DFT results

Task: estimate the HSE06-D3(BJ)//r2SCAN+rVV10 result for the etch step (*O)3Si(OH) + HF(g) + NH3(g) → (*O)2SiF(OH) + *OH + NH3(g) (HF breaking the Si-O back bond, with NH3 as the proton's relay) on OH-terminated α-cristobalite SiO₂(101) (4.9 single silanols/nm²) (1.63 nm² cell) (remark: not checked against measurements; the product is barely a minimum).
Answer: E(adsorbed products) − E(separated reactants) -0.54 eV

Task: estimate the optB88-vdW//rev-vdW-DF2 result for the elementary step CHCHC(CC)CC* → CCHC(CC)CC* + H* at the Al/Ru-terminated (110) surface of RuAl (remark: not checked against measurements).
Answer: reaction energy for separately adsorbed reactants and products -0.14 eV

Task: estimate the rev-vdW-DF2 result for NH₂N(a) → NHN(a) + H(a) on the Rh(100) facet (remark: not checked against measurements).
Answer: reaction energy for separately adsorbed reactants and products -0.65 eV

Task: estimate the RPBE//rev-vdW-DF2 result for splitting of CHCCHCHC* into co-products CHCHC* and CHC* on the (100) face of iridium (remark: not checked against measurements).
Answer: reaction energy for separately adsorbed reactants and products 0.32 eV

Task: estimate the optB88-vdW//rev-vdW-DF2 result for *Al(CH₃)₃Cl + *NiCl → *Al(CH₃)₂Cl + *Ni(CH₃)Cl on Al-terminated NiAl(100) (remark: this method puts whole depositions too far uphill; a bond is so stretched that an adsorbate may be little more than its pieces).
Answer: reaction energy for separately adsorbed reactants and products -0.64 eV